DFT results

rSCAN run on Cu3Au-type Ni3Mn, (001) plane strained biaxially by +1.6% finished: density of states within about 0.2 eV of the Fermi level = 0.512 states/eV per atom, mean Fermi velocity = 4.528 10⁵ m/s, spin polarisation near the Fermi level = -30.96 %, largest spin moment on one atom = 3.634 μB [experiment: unstrained Ni3Mn (Cu3Au type, ordered, Pm-3m): ordered moment 3.18 μB (for Mn, 298 K, neutron diffraction)]